With HSE, we obtain for a Cd-for-Sn substitution in rutile SnO₂ (charge 0, spin 1, about D2h symmetry, nucleus: Sn with 6 O at 2.06 Å, 7.07 Å from the atom with the most spin, mean of 2 alike) (remark: the isotropic part lacks core polarization) a smallest-magnitude ¹¹⁹Sn A-tensor principal component of 21.7 MHz, a principal ¹¹⁹Sn hyperfine coupling constant of intermediate magnitude of 26.4 MHz and a tin-119 hyperfine tensor eigenvalue with the largest absolute value of 26.7 MHz.